Calculated properties

[r2SCAN meta-GGA] Ta2Co5NiAl4 in I4/mmm: density ρ = 9.357 g/cc, avg. NN distance r_NN = 2.472 Å, lattice parameter along the a axis = 3.942 Å, c-axis length = 18.80 Å, mean interatomic distance between cobalt and its 8 nearest neighbouring atoms = 2.532 Å, mean interatomic distance between nickel and its 8 nearest neighbouring atoms = 2.465 Å
[r2SCAN meta-GGA] TiMnCrO6 in P312 (remark: not the ground state): density ρ = 4.822 g/cc, avg. NN distance r_NN = 1.899 Å, lattice parameter along the a axis = 4.811 Å, c-axis length = 4.309 Å, mean interatomic distance between manganese and its 6 nearest neighbouring atoms = 1.887 Å, mean interatomic distance between chromium and its 6 nearest neighbouring atoms = 1.905 Å
[r2SCAN meta-GGA] Bi8O8Te3S in P4/mmm: density ρ = 9.293 g/cc, avg. NN distance r_NN = 2.545 Å, lattice parameter along the a axis = 5.599 Å, c-axis length = 12.63 Å, mean interatomic distance between sulfur and its 20 nearest neighbouring atoms = 3.603 Å, mean interatomic distance between tellurium and its 20 nearest neighbouring atoms = 3.651 Å
[r2SCAN meta-GGA] Al2Mo5 in R-3m: density ρ = 8.196 g/cc, avg. NN distance r_NN = 2.617 Å, lattice parameter along the a axis = 4.446 Å, c-axis length = 18.95 Å, mean interatomic distance between molybdenum and its 8 nearest neighbouring atoms = 2.707 Å
[HSE06 hybrid DFT] MgGa2Se4 in P-42m: density ρ = 4.469 g/cc, avg. NN distance r_NN = 2.451 Å, lattice parameter along the a axis = 5.487 Å, c-axis length = 5.920 Å, mean interatomic distance between gallium and its 4 nearest neighbouring atoms = 2.432 Å
[rev-vdW-DF2] ordered Sn0.875Ge0.125Te in Cm: density ρ = 6.314 g/cc, avg. NN distance r_NN = 2.933 Å, lattice parameter along the a axis = 9.280 Å, b-axis length = 8.923 Å, c-axis length = 12.22 Å, lattice parameter β (conventional cell) = 90.28 °
[r2SCAN meta-GGA] Ca4PdAu3Al4Ge4 in R3m: density ρ = 6.106 g/cc, avg. NN distance r_NN = 2.696 Å, lattice parameter along the a axis = 8.590 Å, c-axis length = 16.04 Å, mean interatomic distance between palladium and its 6 nearest neighbouring atoms = 2.582 Å, mean interatomic distance between gold and its 6 nearest neighbouring atoms = 2.683 Å
[r2SCAN meta-GGA] Li6AgPdGa4Al6 in P-62m: density ρ = 4.102 g/cc, avg. NN distance r_NN = 2.668 Å, lattice parameter along the a axis = 7.425 Å, c-axis length = 5.907 Å, mean interatomic distance between palladium and its 11 nearest neighbouring atoms = 2.711 Å, mean interatomic distance between silver and its 11 nearest neighbouring atoms = 2.746 Å
[r2SCAN meta-GGA] Ru4IrPtNi2Al8 in Fmm2: density ρ = 8.950 g/cc, avg. NN distance r_NN = 2.530 Å, lattice parameter along the a axis = 6.081 Å, b-axis length = 8.266 Å, c-axis length = 16.61 Å, mean interatomic distance between platinum and its 14 nearest neighbouring atoms = 2.748 Å
[r2SCAN meta-GGA] Y3Ga2SnGe in Cm: density ρ = 6.052 g/cc, avg. NN distance r_NN = 2.743 Å, lattice parameter along the a axis = 10.97 Å, b-axis length = 4.268 Å, c-axis length = 7.634 Å, lattice parameter β (conventional cell) = 113.4 °
[r2SCAN meta-GGA] CuNi3Al6 in Amm2: density ρ = 5.243 g/cc, avg. NN distance r_NN = 2.469 Å, lattice parameter along the a axis = 4.221 Å, b-axis length = 4.224 Å, c-axis length = 14.26 Å, mean interatomic distance between nickel and its 8 nearest neighbouring atoms = 2.508 Å
[r2SCAN meta-GGA] ordered CsMg0.5Cd0.5Sb0.75As0.25 in Fmm2: density ρ = 4.845 g/cc, avg. NN distance r_NN = 3.157 Å, lattice parameter along the a axis = 9.714 Å, b-axis length = 9.759 Å, c-axis length = 18.01 Å, mean interatomic distance between arsenic and its 4 nearest neighbouring atoms = 2.798 Å
[r2SCAN meta-GGA] FePd4 in I4/m: density ρ = 11.01 g/cc, avg. NN distance r_NN = 2.720 Å, lattice parameter along the a axis = 6.121 Å, c-axis length = 3.876 Å, mean interatomic distance between palladium and its 12 nearest neighbouring atoms = 2.740 Å
[HSE06 hybrid DFT] Mg3CdSn2O8 in Pm: density ρ = 5.654 g/cc, avg. NN distance r_NN = 2.052 Å, lattice parameter along the a axis = 5.264 Å, b-axis length = 3.102 Å, c-axis length = 9.905 Å, lattice parameter β (conventional cell) = 90.38 °
[r2SCAN meta-GGA] Ni6TiSiGe3 in P-6m2: density ρ = 7.828 g/cc, avg. NN distance r_NN = 2.328 Å, lattice parameter along the a axis = 6.698 Å, c-axis length = 3.527 Å, mean interatomic distance between germanium and its 6 nearest neighbouring atoms = 2.368 Å, mean interatomic distance between silicon and its 6 nearest neighbouring atoms = 2.304 Å
[DFT (PBEsol)] Ti2Ta2Co4Al5Ni3 in Cm: density ρ = 7.933 g/cc, avg. NN distance r_NN = 2.422 Å, lattice parameter along the a axis = 8.961 Å, b-axis length = 5.478 Å, c-axis length = 8.842 Å, lattice parameter β (conventional cell) = 104.3 °